Calculated properties

1. Cu₃Al in No. 59, unsupported 0.42-nm-thick nanosheet with (100) faces, made, 2-layer slab (a shorter than b), T = 300 K, transport along [001]: PBEsol on rescaled r2SCAN geometries (remark: not checked against measurements) ballistic electrical conductance per unit width with a rigid -0.2 eV shift of the Fermi level 4.80 G₀/nm, ballistic electrical conductance per unit width with a rigid -0.1 eV shift of the Fermi level 5.40 G₀/nm, ballistic electrical conductance per unit width with a rigid +0.1 eV shift of the Fermi level 6.82 G₀/nm, ballistic electrical conductance per unit width with a rigid +0.2 eV shift of the Fermi level 6.68 G₀/nm
2. monoclinic ZrO₂, Oᵢ-Ti_Zr, charge +2, atom: Zr with 8 O at 2.08 to 2.69 Å, 2.7 Å from the defect: PBEsol ΔSCF on r2SCAN geometries (remark: such values missed their lab check, which had only other elements) ΔBE(Zr 3d) vs. defect-free bulk 0.36 eV
3. W on tetragonal WSi₂(112), Si-terminated and precovered with 4.8 CH fragments/nm², periodic surface cell of 1.24 square nanometres: r2SCAN+rVV10//rev-vdW-DF2 (remark: the same calculation in rev-vdW-DF2 missed its lab check on clean surfaces; the layer rearranges into a higher form than its reference, and a lower one may exist) formation energy with respect to W(s) 1.19 eV, coverage-induced change in adsorption energy from the clean surface (positive if weaker) -0.34 eV
4. glassy InGaZnO₄, Ga atom (with a share of the trapped electrons; neighbours O at 1.89 and 1.95 Å; H at 1.62 Å; nearest metal In at 2.61 Å; 1.59 Å from the defect) at an O vacancy with one H 2.6 Å away (charge -1; as H on metal; the missing O was bonded to 1 In, 1 Ga and 1 Zn; the metals nearest to the vacant site are In at 1.5 Å, Ga at 1.6 Å, Ga at 2.6 Å, Ga at 3.5 Å and Ga at 3.6 Å): r²SCAN (remark: such values missed their lab check; a learned potential made the glass; the structure isn't a minimum in HSE06; metals trap two of the electrons, and in HSE06 such forms are almost never as stable as charge +1) gallium-71 quadrupolar coupling C_Q -23.2 MHz, EFG tensor asymmetry 0.81
5. gaseous GaMe2(OH2), name: aquadimethylgallium: G0W0@ωB97X-D3(BJ)//ωB97X-D3(BJ) (remark: not checked against measurements) binding energy of the occupied level numbered 13 from the HOMO, degenerate sets counted once 24.9 eV, binding energy of the occupied level numbered 14 from the HOMO, degenerate sets counted once 33.4 eV
6. Si-Ge bond breaking by OH⁻(aq) in SiGe modeled as a Si(GeH₃)(OH)₂-GeH₃ cluster, 6 additional explicit water molecules, 1 M etchant, associative mechanism: r2SCAN-D4/SMD//B3LYP-D4 (remark: this method missed its lab check; ωB97M-V's barriers for Ge and SiGe are far above those from measured etch rates) effective activation Gibbs energy at 25 °C (maximum rise above the lowest preceding minimum, reactants included) 59.5 kJ mol⁻¹, log₁₀(k_TST/s⁻¹) per bond (25 °C, [etchant] = 1 M) 2.4
7. bare Ru(0001), band of the skeletal bend at C bonded to O, two Ru and W (mixed with the skeletal bend at Ru bonded to C, O and 9 Ru; the 3rd highest in wavenumber of 3 such; one mode per cell) at the reacting site before the step W(CO)5* → W(CO)4* + CO* (earlier: W(CO)6 dissociates at its bond to CO), 1.0 nm² cell: rev-vdW-DF2 (remark: such values missed their lab check in r2SCAN+rVV10) band position (harmonic approximation) 349 cm⁻¹
8. KTaO₃ in No. 221, cubic perovskite, uniaxial tensile stress along [111], all other stress components zero: RPBE (remark: past the first instability in r2SCAN) true stress at 1% elongation 2.44 GPa, true stress at 2.5% elongation 6.02 GPa, true stress at 5% elongation 11.8 GPa, true stress at 7.5% elongation 17.3 GPa, true stress at 10% elongation 22.6 GPa, true stress at 12.5% elongation 27.6 GPa
9. MoO2Cl2 adsorbed on bare Nb(110), coverage 0.81 per nm², intact: r2SCAN+rVV10 (remark: this method missed its lab check; partly dissociated, with a bond stretched by over 18%) adsorption energy (negative if bound) -7.66 eV
10. monoclinic HfO₂, Vac_O-Nb_Hf, charge +2, spin 1/2, on the O site with 3 Hf at a mean 2.08 Å, about C1 symmetry, nucleus: Hf with 7 O at 2.04 to 2.30 Å, 3.48 Å from the atom with the most spin: r2SCAN on HSE06 geometries N↑ − N↓ in the atom's Voronoi cell 0.005 electrons
11. amorphous gallium-zinc oxide (1:2 Ga:Zn), Ga atom (bonded to 4 O; 3.85 Å from the defect) at interstitial H (charge -1; as H on metal; nearest metals Zn at 1.6 Å, Ga at 2.9 Å, Zn at 3.0 Å, Zn at 3.2 Å and Ga at 3.4 Å): r²SCAN (remark: such values missed their lab check; a learned potential made the glass; usually not the lowest form at this charge) gallium-71 quadrupolar coupling C_Q -18.1 MHz, EFG tensor asymmetry 0.88
12. antipolar Pbca Hf₀.₅Zr₀.₅O₂ (100) slab in vacuum (6 cation layers), indexing cell 10.0 × 5.2 × 5.1 Å, Hf–Zr alternating-plane order, faces terminated with 1 × (2 N in place of 3 O) each per 27 Å² cell: r2SCAN on r2SCAN+rVV10 geometries (remark: not checked against measurements; the bare film is only metastable) energy to replace 3 O of the bare film with 2 N, using NH₃ and producing H₂O (negative if favored) 5.062 eV
13. SiHBr₃(ads) → SiHBr₂(ads) + Br(ads) on HfSi(210) (Si termination, b < c < a setting): r2SCAN+rVV10//rev-vdW-DF2 (remark: the same calculation in rev-vdW-DF2 missed its lab check; the barrier may be too low, as DFT didn't follow the whole path; it probably has a faster way to split) transition-state energy relative to the adsorbed reactant 0.10 eV, ETS − E(gas-phase reactant) -1.96 eV
14. Ti-alloyed polar Pca2₁ Hf₀.₇₅Zr₀.₂₅O₂ with Ti on 6.25% of cation sites, no applied stress, Hf₂₃Zr₇Ti₂O₆₄ quasirandom supercell (one configuration), homogeneous reversal via polar-spacer layer interchange: r2SCAN+rVV10 (remark: not checked against measurements; another path to the same state is lower) polarisation switching barrier 71.9 meV per formula unit
15. solution reaction HF + Si(OH)₃(SiH(SiH₃)₂) → SiF(OH)₃ + SiH₂(SiH₃)₂ (solvent: water), undissociated species, c = 1 mol/L, pure H2O as implicit solvent only: ωB97M-V/SMD//B3LYP-D4 (remark: checked against only a few measurements; the continuum hydrates HF too weakly) ΔG_rxn at 25 °C -154.5 kJ mol⁻¹, ΔE_rxn (electronic) -140.6 kJ mol⁻¹
16. c-BN, Mn_B defect: r²SCAN Bader charge on Mn for defect charge state q = +2 1.65 e, Bader charge on Mn for defect charge state q = -1 1.29 e
17. hydroxylated wz-ZnO(0001) (5.6 μ-OH nm⁻²), Cl atom (bonded to B) of intact adsorbed BCl3, coverage = 0.92/nm2: HSE06 ΔSCF on r2SCAN+rVV10 geometries (remark: not checked against measurements; the slab has an unscreened polarization field; at best metastable, as a reacted form is lower; a bond of the surface opens) EB(Cl 2p3/2) − EB(Cl 2p3/2, Cl bonded to B in BCl₃ gas) -4.82 eV
18. amorphous In-Ga-Zn-O (In:Ga:Zn = 1:4:1), O atom (bonded to 2 Ga and 2 Zn; to 2 Ga and 1 Zn without the defect; 3.29 Å from the defect) at an O vacancy (charge +2; the missing O was bonded to 1 Ga and 2 Zn; nearest metals Ga at 2.2 Å, Zn at 2.4 Å, Zn at 2.6 Å, Ga at 3.2 Å and Ga at 3.5 Å): r²SCAN (remark: such values missed their lab check; a learned potential made the glass; includes a lasting rearrangement of the glass; the sign means little, as η is near 1) ¹⁷O C_Q -3.90 MHz, EFG tensor asymmetry 0.94
19. SnO₂ with an amorphous structure, reaction Sn-O + NH3 → Sn-NH2 + H-O of one molecule with one Sn-O bond, scission of a representative 2.07 Å bond, with 5 O around the attacked tin and 3 Sn around the leaving oxygen, whose other bonds lie 113° and 128° from it: PBE0-D3(BJ) on r2SCAN+rVV10 geometries (remark: a learned potential made the glass; the attacked bond doesn't fully break) calculated transition-state band gap at Γ 2.67 eV, calculated product-state energy gap of the cell at the Gamma point 2.89 eV
20. hexagonal La2O3 in P-3m1, Ti on La's site, net spin 1 μB at charge +2 and 0 μB at charge +1: HISS (remark: the host also self-traps holes; such barriers missed their lab check, and real ones can be far lower) classical h⁺ capture barrier (CCD curve crossing, q_initial = +1) 0.00 eV, Eb (Marcus), hole capture, q = +1 0.00 eV
21. amorphous Ga-Zn oxide (Ga:Zn = 1:5), Ga atom (bonded to 5 O; 3.97 Å from the defect) at interstitial H (charge +1; as a hydroxyl; nearest metals Zn at 2.4 Å, Ga at 2.5 Å, Zn at 2.6 Å, Zn at 2.6 Å and Zn at 2.8 Å): r²SCAN (remark: such values missed their lab check; a learned potential made the glass; includes a lasting rearrangement of the glass; the sign means little, as η is near 1) gallium-71 quadrupolar coupling C_Q 7.8 MHz, EFG tensor asymmetry 0.99
22. HCN* → CN* + H* step on an Ir(111) surface pre-dosed with 6.8 CN per nm², periodic surface cell of 1.03 square nanometres: rev-vdW-DF2 (remark: not checked against measurements; the layer rearranges into a higher form than its reference, and a lower one may exist; the search may have missed a lower arrangement of the layer) reaction energy E_rxn, non-interacting separate adsorbates 1.29 eV
23. Si_Ga near the Al₂O₃/cation-terminated In₀.₅Ga₀.₅As(001) interface, 3.7 Å beneath interface 1 in In₀.₅Ga₀.₅As, upper cation-terminated (001) In₀.₅Ga₀.₅As–Al₂O₃ interface: HSE06 (remark: one site in one model; one charge is only metastable; includes a wider rearrangement of the stack; this method missed its lab check) Et − Ev (+1/0), In₀.₅Ga₀.₅As 1.27 eV, Et − Ev (+1/-1), In₀.₅Ga₀.₅As 1.15 eV, Et − Ev (0/-1), In₀.₅Ga₀.₅As 1.02 eV
24. amorphous indium-zinc oxide (1:3 In:Zn), O atom (bonded to 1 In and 2 Zn; 2.72 Å from the defect) at interstitial H (charge +1; as a hydroxyl; nearest metals Zn at 2.2 Å, Zn at 2.5 Å, In at 2.7 Å, In at 2.8 Å and Zn at 2.8 Å): LAK on r2SCAN geometries (remark: such values missed their lab check; a learned potential made the glass) ¹⁷O C_Q 3.34 MHz
25. Pd₂Si in No. 189, Bᵢ defect, other low-energy configuration (not the ground-state site), B next to 6 Pd and 2 Si, Si host atoms pushed off lattice sites, d = 1.06 Å to nearest ideal Si site: r²SCAN d_min(B-Pd) 2.17 Å, d_min(B-Si) 2.35 Å
26. reaction Ni(EtCp)2(g) + 14 O2(g) → Ni(s) + 14 CO2(g) + 9 H2(g): r2SCAN+rVV10//rev-vdW-DF2 (remark: this method missed its lab check, putting depositions too far uphill) electronic energy of reaction -53.63 eV, ΔG at 200 °C with each gas at 1 bar -58.96 eV, ΔG at 300 °C with each gas at 1 bar -59.81 eV, ΔG at 400 °C with each gas at 1 bar -60.70 eV
27. the gas-phase protolysis GeCl4 + (CH3)2NNH2 → GeCl3NHN(CH3)2 + HCl: ωB97X-D3(BJ) d(Ge–N) of the new bond in the first product 1.80 Å, Ge–N Mayer bond order in the first product (new bond) 1.12, charge on Ge in the first product from Hirshfeld population analysis 0.45 e, newly formed H–Cl bond distance in product 2 1.28 Å, MBO(H–Cl) for the new bond in the second product 0.99
28. amorphous In-Ga-Zn-O (In:Ga:Zn = 2:1:3), In atom (bonded to 5 O and 1 H; to 6 O without the defect; 1.98 Å from the defect) at an O vacancy holding one H (charge +1; as H on metal; the missing O was bonded to 3 In and 1 Zn; nearest metals In at 2.0 Å, In at 2.1 Å, Zn at 2.5 Å, In at 2.6 Å and Zn at 3.2 Å): LAK on r2SCAN geometries (remark: such values missed their lab check, which had only other elements; a learned potential made the glass) ¹¹⁵In NMR quadrupolar coupling parameter C_Q 97 MHz
29. amorphous indium-zinc oxide (5:1 In:Zn), O atom (neighbours In at 2.17 Å (which has 6 O), In at 2.18 Å (4 O), In at 2.21 Å (6 O), In at 2.25 Å (5 O); 2.41 Å from the defect) at an O vacancy (charge 0; the missing O was bonded to 4 In; nearest metals In at 1.9 Å, In at 1.9 Å, In at 2.3 Å, In at 2.4 Å and In at 3.8 Å), 1 eV line broadening, absolute energy scale set by the measured peak of ZnO: r2SCAN with a full core hole (remark: such values missed their lab check; a learned potential made the glass; it may ionize in a larger cell) photon energy at which the O K-edge absorption cross section first reaches 0.25 Mb 531.38 eV, center of mass of the O K-edge XAS spectrum between 528 and 548 eV 537.95 eV, O K-edge XANES peak energy (peak 1 of 2) 534.3 eV, photon energy of O K-edge absorption peak 2 of 2 537.6 eV
30. the reaction SiH2Cl2* → SiH2Cl* + Cl* on Si-terminated PtSi(011) (axes b < a < c) precovered with 6.3 Cl per nm², 1.58 nm² cell: RPBE//rev-vdW-DF2 (remark: the layer rearranges into a higher form than its reference, and a lower one may exist; the surface itself rearranges; the barrier may be too high, as the path starts above the reactants' lowest state) activation barrier for the back reaction starting from separately adsorbed products 1.65 eV
31. amorphous In-Ga oxide (In:Ga = 3:1), Ga atom (bonded to 5 O at 1.82 to 2.02 Å), defect-free, quenched sample 8: LAK on r2SCAN geometries (remark: such values missed their lab check; a learned potential made the glass; the sign means little, as η is near 1) gallium-71 quadrupolar coupling C_Q 5.1 MHz
32. V in No. 229, Cl bound to a monovacancy, nearest neighbors of Cl: 10 V: r²SCAN (remark: run without spin, though r2SCAN would give the crystal moments; rough, from a coarse k-mesh) relaxation volume ΔV_rel 1.5 Å^3